Calculated properties

Q: What does r²SCAN give for PtSO4 [P42/m, No. 84]?
A: The binding energy per atom relative to free atoms (SOC included) is 4.22 eV per atom.

Q: What does r²SCAN give for MgPt4 [I4/m, No. 87]?
A: The binding energy per atom relative to free atoms (SOC included) is 4.87 eV per atom.

Q: What does r2SCAN+rVV10 give for PtF6 [Pnma, No. 62]?
A: The binding energy per atom relative to free atoms (SOC included) is 2.85 eV per atom.

Q: What does r2SCAN+rVV10 give for KOsCl6 [R-3, No. 148]?
A: The binding energy per atom relative to free atoms (SOC included) is 3.24 eV per atom.

Task: estimate the r²SCAN result for YScW2N6 [C2/c, No. 15].
Answer: binding energy per atom relative to free atoms (SOC included) 6.35 eV per atom

Task: estimate the r²SCAN result for LiTaO3 [C2/m, No. 12].
Answer: binding energy per atom relative to free atoms (SOC included) 6.40 eV per atom

Q: What does r²SCAN give for Y6PtO12 [R-3, No. 148]?
A: The binding energy per atom relative to free atoms (SOC included) is 6.52 eV per atom.

Task: estimate the r²SCAN result for NiPtCuAl [F-43m, No. 216].
Answer: binding energy per atom relative to free atoms (SOC included) 4.83 eV per atom

Q: What does r²SCAN give for RbPtF6 [P-1, No. 2]?
A: The binding energy per atom relative to free atoms (SOC included) is 3.38 eV per atom.

Task: estimate the r²SCAN result for K4HfO4 [P-1, No. 2].
Answer: binding energy per atom relative to free atoms (SOC included) 4.59 eV per atom

Q: What does r²SCAN give for Rb3PtH5 [P4/mbm, No. 127]?
A: The binding energy per atom relative to free atoms (SOC included) is 2.54 eV per atom.

Q: What does r²SCAN give for LaTiOsO6 [P312, No. 149]?
A: The binding energy per atom relative to free atoms (SOC included) is 6.35 eV per atom.